Simulation summary

Rh<sub>2</sub>PdSn in I4/mmm by r²SCAN → free-carrier plasma energy without interband screening 4.97 eV, minimum Drude plasma frequency over polarization directions 4.47 eV, lowest volume plasmon energy E<sub>p</sub> 20.59 eV, localized surface plasmon resonance quality factor −ε<sub>1</sub>/ε<sub>2</sub> at 633 nm 0.37, solar absorptivity of the opaque material 36 %, luminous transmittance of a 10 nm thick film 23 %
ScHfPd2 in Fm-3m by r²SCAN → free-carrier plasma energy without interband screening 6.20 eV, lowest volume plasmon energy E<sub>p</sub> 11.54 eV, localized surface plasmon resonance quality factor −ε<sub>1</sub>/ε<sub>2</sub> at 633 nm 0.87, solar absorptivity of the opaque material 37 %, luminous transmittance of a 10 nm thick film 56 %, average interband ε₂ between 800 and 2500 nm 13